{"compound": "La2Ir3NiAs4", "space_group": "P-4m2, tetragonal", "method": "PBEsol+DMFT", "largest lasting moment of a d shell in the paramagnet [μB]": 0.130, "largest instantaneous moment of a d shell [μB]": 0.985, "mass enhancement of the quasiparticles": 1.112}
{"compound": "ScNbN2", "space_group": "R3m, rhombohedral", "method": "PBEsol+DMFT", "largest lasting moment of a d shell in the paramagnet [μB]": 0.000, "largest instantaneous moment of a d shell [μB]": 1.569}
{"compound": "CaPd2GeSi", "space_group": "P4/nmm", "method": "PBEsol+DMFT", "largest lasting moment of a d shell in the paramagnet [μB]": 0.020, "largest instantaneous moment of a d shell [μB]": 0.727, "mass enhancement of the quasiparticles": 1.009}
{"compound": "SmCoSi", "space_group": "P4/nmm, tetragonal", "method": "PBEsol+DMFT", "largest lasting moment of a d shell in the paramagnet [μB]": 0.194, "largest instantaneous moment of a d shell [μB]": 1.392, "mass enhancement of the quasiparticles": 1.209}
{"compound": "Pd3Cu2Sb", "space_group": "Cmmm, orthorhombic", "method": "PBEsol+DMFT", "largest lasting moment of a d shell in the paramagnet [μB]": 0.000, "largest instantaneous moment of a d shell [μB]": 0.666, "mass enhancement of the quasiparticles": 1.017}
{"compound": "LaFeC2", "space_group": "Cc", "method": "PBEsol+DMFT", "largest lasting moment of a d shell in the paramagnet [μB]": 0.756, "largest instantaneous moment of a d shell [μB]": 1.888, "mass enhancement of the quasiparticles": 1.875}
{"compound": "cobalt(II) selenide (CoSe)", "system": "sheet", "method": "PBEsol+DMFT", "largest lasting moment of a d shell in the paramagnet [μB]": 0.322, "largest instantaneous moment of a d shell [μB]": 1.525, "mass enhancement of the quasiparticles": 1.604}
{"compound": "Ta5VPdAu", "space_group": "Pm, monoclinic", "system": "2 + 2 superlattice", "method": "PBEsol+DMFT", "largest lasting moment of a d shell in the paramagnet [μB]": 1.001, "largest instantaneous moment of a d shell [μB]": 2.086, "mass enhancement of the quasiparticles": 1.354}